Computed values

- amorphous In-Ga-Zn oxide (In:Ga:Zn = 1:1:2), O atom (bonded to 1 Ga and 2 Zn; 3.91 Å from the defect) at an O vacancy (charge 0; the missing O was bonded to 1 In, 1 Ga and 2 Zn; nearest metals In at 1.5 Å, Zn at 2.2 Å, Zn at 2.3 Å, Ga at 2.7 Å and Zn at 3.5 Å): HSE06 on r2SCAN geometries (remark: such values missed their lab check; a learned potential made the glass) ¹⁷O quadrupole coupling constant (C_Q) 5.05 MHz
- Si4O5N2/Si(001), Si dangling bond (backed by three Si, a model of the Pb1 centre) with added NH2 near the interface, d_int = 1.1 Å (in Si, from interface #2): DFT-HSE06 (remark: one site in one model) M_tot (spin) for charge state 0 0.00 μB
- thermal ALD of Al3Ta on Al-terminated Al3Ta(110) from Ta((CH3)3CN)(N(CH3)2)3, then Al(N(CH3)2)3, then H2, doses: 10 Pa for 2 s then 100 Pa for 10 s then 100 Pa for 10 s, with 5 s purges: a mean-field microkinetic model on optB88-vdW//rev-vdW-DF2 (worse than guessing on published processes) (remark: this model missed its lab check; growth from the precursor alone may be false; the model has no sink for the precursor's carbon, so any that stays limits growth; saturation is unsure, as dense layers rebuild the surface; no growth of Al3Ta, with solid AlN favoured; that may be false, as this functional puts deposition too far uphill; the precursor alone deposits more if its residues can form a compound; not yet steady) net Al deposition per ALD cycle at 400 °C 0.42 atoms/nm², net Ta deposition per ALD cycle at 400 °C 0.14 atoms/nm²
- CH2CHCH2-precovered Ir(111) (2.9 CH2CHCH2 per nm²) with adsorbed N2O, cell cross-section 1.03 nm^2: rev-vdW-DF2 q_ads (Bader) -0.79 e, work function shift upon adsorption 0.51 eV, largest harmonic frequency of the adsorbed species 1515 cm⁻¹
- the reaction Ru(dmbd)(CO)3* + O* → Ru(CO)3* + CH3C(CH2)C(CH2)(CH3)O* on Ru(0001), dmbd: 2,3-dimethylbutadiene: rev-vdW-DF2 (remark: this method missed its lab check; a ligand is bound by another atom than usual; only an estimate, as no saddle converged) activation energy relative to the separately adsorbed reactants 2.30 eV
- OH-terminated amorphous Al2O3 (7.2 OH nm⁻²), reaction [C2H5O]* + Hf(NMe2)4 → NMe2* + [C2H5O]Hf(NMe2)3 (Hf(NMe2)4 = tetrakis(dimethylamido)hafnium) at a full inhibitor layer of ethanol (bound by EtOH + OH* → C2H5O* + H2O; 5.4 per nm²), less one molecule per cell,, 1.11 nm² periodic slab, gas held at 10 Pa: transition-state theory on r2SCAN+rVV10 (remark: not checked against measurements; from a constrained structure, not a true saddle; one patch of a glass that a learned potential made; the separated products may be too high; the slab has a lower form; with estimated vibrations) log10 of the site-normalised net rate (s⁻¹) at 150 °C, parallel reactions not considered -9.9, log10 of the site-normalised net rate (s⁻¹) at 250 °C, parallel reactions not considered -9.1, log10 of the site-normalised net rate (s⁻¹) at 350 °C, parallel reactions not considered -8.5
- zincblende Si0.5Ge0.5, point defect Zn_i, chemically ordered alloy, most stable configuration at every charge state: DD-r2SCAN (remark: not checked against measurements) charge-state transition level (2+/1+) referenced to the VBM 0.06 eV, pressure derivative of the (+2/+1) level position above the valence-band maximum -1 meV/GPa, pressure coefficient of the depth of the (+2/+1) charge transition level below the conduction band edge -16 meV/GPa
- amorphous InGaZnO4 (cooled at 270 K/ps), O atom (neighbours Zn at 1.88 Å (which has 4 O), Zn at 1.92 Å (4 O), Zn at 1.98 Å (4 O), Zn at 2.14 Å (5 O); 3.51 Å from the defect) at an O vacancy (charge 0; the missing O was bonded to 1 In, 1 Ga and 2 Zn; nearest metals Zn at 1.7 Å, Zn at 1.7 Å, Ga at 1.7 Å, In at 2.4 Å and In at 3.4 Å): DFT-r2SCAN (remark: not checked against measurements; a learned potential made the glass; includes a lasting rearrangement of the glass; with the core hole its sign may differ) initial-state O 1s core-level binding energy shift relative to the O average in the defect-free film -0.21 eV, initial-state O 1s core-level shift (CLS) from the same atom's binding energy in the pristine structure -0.65 eV
- TiAl (P4/mmm), free-standing 0.46 nm thick (111) film, indices of the four-atom cell, 2 atomic layers: DFT-r2SCAN (remark: a lower magnetic state may have been missed; magnetic here, unlike the bulk, perhaps spuriously) maximum atomic magnetic moment 1.19 μB, lowest site magnetic moment (largest moment taken as positive) -0.01 μB, net magnetic moment per 4-atom cell (sum of atomic moments) 2.36 μB
- a-InGaZnO (In:Ga:Zn = 1:3:6), Ga atom (bonded to 4 O; 2.29 Å from the defect) at interstitial H (charge -1; as a hydroxyl; nearest metals Ga at 2.3 Å, Zn at 2.4 Å, Zn at 2.7 Å, Zn at 2.8 Å and In at 3.0 Å): LAK on r2SCAN geometries (remark: such values missed their lab check; a learned potential made the glass; metals trap two of the electrons, and in HSE06 such forms are almost never as stable as charge +1) ⁷¹Ga quadrupolar coupling constant C_Q -20.5 MHz
- Cl-terminated α-cristobalite SiO2(101) (4.9 Cl/nm²), surface Cl atom (bonded to Si; 0.4 Å below the surface's top heavy atom; one of 4 alike): r2SCAN ΔSCF on r2SCAN+rVV10 geometries (remark: its lab check passed, but had no case like this) Cl 2p3/2 binding energy (referenced to the vacuum level, calibrated to one measured line) 205.95 eV
- TiO2(001) (anatase, hydroxylated, terminal OH at 4.7 nm⁻²), surface Ti atom (bonded to 5 O, and to O of the adsorbate; 1.5 Å below the adsorbate-free surface's top heavy atom) beside the adsorbed product of the step O-Ti(OiPr)3* + H2O → O-Ti(OH)(OiPr)2* + iPrOH (earlier: Ti(OiPr)4 binds at O-H and loses OiPr as iPrOH), surface coverage 0.78 nm⁻²: HSE06 ΔSCF on r2SCAN+rVV10 geometries (remark: its lab check passed, but had no case like this; the real surface's full reconstruction is left out; its calibration, in a metal, may not carry over; the product may have lower forms; less sure for a transition metal in a compound) Ti 2p3/2 XPS peak position on a binding-energy scale zeroed at the adsorbate-free surface's vacuum level and calibrated with one measured line 463.62 eV
- amorphous HfO2 with 6.7 OH per nm², reaction benzaldehyde → benzaldehyde* (bound by its C and its O), 1.19 nm² cell: r2SCAN+rVV10 (remark: one patch of a glass that a learned potential made) length of the new C-O bond in the product 1.54 Å, length of the new O-Hf bond in the product 2.08 Å
- RhAl (Pm-3m), free-standing 0.74 nm thick (100) film, 5 atomic layers, both faces Al-terminated, 300 K, current along [010]: DFT-r2SCAN (remark: not checked against measurements; magnetic here, unlike the bulk, perhaps spuriously; functionals differ widely on its moments) ballistic-limit G/W 7.28 G₀/nm, area-normalized ballistic conductance 0.758 ×10¹⁵ S/m², ballistic conductance per area normalized to the bulk value 1.62, electrical conductivity normalized to the bulk value for the same constant relaxation time 0.964, max(Gup, G_down)/G_total in the ballistic limit 50 %
- AlMe3 adsorbed on bare Ge(111), with adatoms and rest atoms (2×2), coverage 0.60 per nm², reacted: split into AlC2H6 (on Ge) and CH3 (on Ge), 1 Al-C bond opened: HSE06-D3//r2SCAN+rVV10 (remark: the same calculation in r2SCAN+rVV10 missed its lab check; counts from the monomer, though the vapour can be largely dimers; other products may be lower) ΔE_ads, reactive, from the gas phase (exothermic < 0) -1.96 eV
- reaction Rh(acac)3* + H* → Rh(acac)2* + Hacac* on Rh(111) precovered with 7.6 H per nm², 1.57 nm² cell, Hacac: acetylacetone (enol), acac: acetylacetonate: rev-vdW-DF2 (remark: the barrier may be too high, as the path starts above the reactants' lowest state; DFT didn't follow the whole path) rhodium-oxygen distance in the activated complex (bond being broken) 3.00 Å, O-H bond length in the transition state (forming bond) 1.34 Å, transition-state imaginary-mode wavenumber with immobile slab atoms, sign dropped 1330 cm⁻¹, net QTAIM charge on the adsorbate in the transition state -0.56 e, ZPE correction to Ea,fwd -0.10 eV
- Bi adsorbed on free-standing monolayer 1T-SnS2: DFT-HSE06 (remark: such sites, shapes and spins missed their lab check) Bi height above the top atomic layer in charge state +1 0.84 Å, net Bader charge of Bi in the +1 charge state 1.06 e, overall spin moment when the charge is -1 0.0 μB, Bi–S bond length to the nearest neighbor (q = -1) 2.53 Å, Bi height above the top atomic layer in charge state -1 0.89 Å, net Bader charge of Bi in the -1 charge state 1.00 e
- dissociation of an isolated CHF2CF2CHF2 molecule into CHF2CF2CHF and F⁻ upon capture of a free electron, parent molecule: 1,1,2,2,3,3-hexafluoropropane: PBE0-D3(BJ)//ωB97X-D3(BJ) (remark: not checked against measurements) thermodynamic threshold (T = 0 K) 1.62 eV
- wurtzite ZnO (P63mc), C on O's site, charge 0, spin 1, about C1 symmetry, nucleus: Zn with 3 O at 1.95 to 1.99 Å and 1 C at 2.04 Å, 2.04 Å from the atom with the most spin: DD-PBE0 on HSE06 geometries (remark: the isotropic part lacks core polarization) isotropic hyperfine coupling constant of ⁶⁷Zn 30.5 MHz, b(⁶⁷Zn) (hyperfine convention A∥ = a + 2b) 5.89 MHz
- gaseous SiI(CH3)3, 10 Pa in a N2 background of 100 Pa: unimolecular rate theory on PBE0-D3(BJ) (remark: the same calculation in ωB97M-V missed its lab check on main-group rates; faster routes may be missing) log10 of the total unimolecular decomposition rate constant in s⁻¹ at 100 °C, one-step channels -26.9, log10 of the total unimolecular decomposition rate constant in s⁻¹ at 200 °C, one-step channels -17.5, log10 of the total unimolecular decomposition rate constant in s⁻¹ at 300 °C, one-step channels -11.7, log10 of the total unimolecular decomposition rate constant in s⁻¹ at 400 °C, one-step channels -7.9, T at which k_uni,tot = 0.01 s⁻¹ (one-step decomposition) 625 °C
- free pair of neutral bromine and platinum atoms, lowest electronic state found, head-on collision, vs. center-of-mass energy: scalar-relativistic MP2 (remark: not checked against measurements) classical turning point at 300 eV 0.936 Å, classical turning point at 1000 eV 0.693 Å, classical turning point at 3000 eV 0.510 Å
- Cu2O(100) with 5.6×10¹⁴ cm⁻² bridging OH (copper native oxide model), HfCl4 adsorbed on a full inhibitor layer of (dimethylamino)trimethylsilane (bound by SiMe3(NMe2) + H* → SiC3H9* + C2H7N; 2.8 per nm²), simulation cell cross-section 1.43 nm²: transition-state theory on optB88-vdW//r2SCAN+rVV10 (remark: not checked against measurements; with estimated vibrations) log10 of the molecular desorption rate constant in s⁻¹ at 150 °C 12.0, log10 of the molecular desorption rate constant in s⁻¹ at 250 °C 12.9
- GaN:Ge (P63mc, [Ge] = 1.2×10²¹ cm⁻³, 2.78% of Ga sites), periodic charge-neutral doping, pristine r2SCAN lattice constants, SOC not included: LAK on r2SCAN geometries (remark: the same calculation in HSE06 missed its lab check) Burstein–Moss shift of the undoped host at the same electron concentration in the rigid-band approximation 1.488 eV, optical effective mass of the undoped host in the rigid-band approximation at the same electron concentration 0.460 m_e, ħω_p (unscreened, undoped host in the RBA, equal electron density) 1.91 eV
- gaseous CoHCl2, name: dichlorohydridocobalt: r2SCAN-D4//ωB97X-D3(BJ) (remark: not checked against measurements) vertical IP 9.78 eV, adiabatic ionization energy (rearranged cation) 8.63 eV, vertical electron affinity 2.43 eV, adiabatic electron affinity EA_ad 2.92 eV
- a-InGaZnO (In:Ga:Zn = 2:1:2), O atom (bonded to 2 In, 1 Ga and 1 Zn; 2.90 Å from the defect) at an O vacancy holding two H (charge +2; as one H on metal and a hydroxyl; the missing O was bonded to 2 In, 1 Ga and 1 Zn; nearest metals Zn at 1.9 Å, In at 2.2 Å, Ga at 2.4 Å, In at 2.6 Å and Zn at 3.2 Å): LAK on r2SCAN geometries (remark: such values missed their lab check; a learned potential made the glass) ¹⁷O quadrupole coupling constant (C_Q) -1.88 MHz
- gaseous ZnMeBr, name: bromo(methyl)zinc: r2SCAN-D4//ωB97X-D3(BJ) (remark: this method's mean absolute error is over its lab check's limit) vertical IP 10.18 eV
- amorphous sp²-bonded BN, one Kr atom: transition-state theory on rev-vdW-DF2 on r2SCAN+rVV10 geometries (remark: not checked against measurements; the glass is a bond-switching model; uncertain by an order of magnitude or more; a real film may be far more permeable) base-10 logarithm of the dilute-gas permeability P in mol/(m s Pa) at 25 °C, median across 5 cells -88.3, base-10 logarithm of the dilute-gas permeability P in mol/(m s Pa) at 200 °C, median across 5 cells -61.1, base-10 logarithm of the dilute-gas permeability P in mol/(m s Pa) at 400 °C, median across 5 cells -47.3
- Pd3Tl2Se2 (R-3m), DFT-r2SCAN optimised crystal structure: DFT-HSE06 ballistic conductance per unit area across the (0001) plane 0.298 ×10¹⁵ S/m², ballistic conductance per unit area across the (10-10) plane 0.317 ×10¹⁵ S/m², ballistic conductance per unit area across the (11-20) plane 0.320 ×10¹⁵ S/m², ballistic conductance per unit area across the (10-11) plane 0.302 ×10¹⁵ S/m²
- [Ir(NO3)(H2O)5]2+ (solvent: water), octahedral, singlet, ligand bound by 1 O; ligand, in any protonation state: nitrate: B3LYP-D4/C-PCM with no outer waters oxygen–hydrogen bond length for the most positive hydrogen 0.976 Å, zero-point energy 387.1 kJ mol⁻¹, coordination number of Ir 6
- perovskite CaTiO3 with 2 La substituting for Ca and 1 Ca vacancy per 8 formula units, lowest-energy atomic arrangement found, Pmm2 after optimization at zero stress: r2SCAN+rVV10 (remark: not checked against measurements) calculated band gap 2.90 eV
- an isolated pair of neutral S and Ta atoms, lowest electronic state found, head-on collision, by centre-of-mass energy: scalar-relativistic MP2 (remark: not checked against measurements; lacks spin-orbit coupling, which matters here) classical turning point at 1 eV 1.626 Å, classical turning point at 3 eV 1.582 Å, classical turning point at 10 eV 1.473 Å, classical turning point at 30 eV 1.302 Å, classical turning point at 300 eV 0.811 Å
- ZnS (P63mc), inversion domain boundary of the type IDB* on (11-20), after sliding sideways from the ideal structure, repeated every 30 Å: HSE06 on r2SCAN geometries (remark: not checked against measurements; a shift away from the gap comes only from the repetition) calculated bandgap narrowing -0.019 eV, ΔEv relative to the perfect crystal 0.000 eV, conduction band minimum relative to that of the pristine bulk 0.018 eV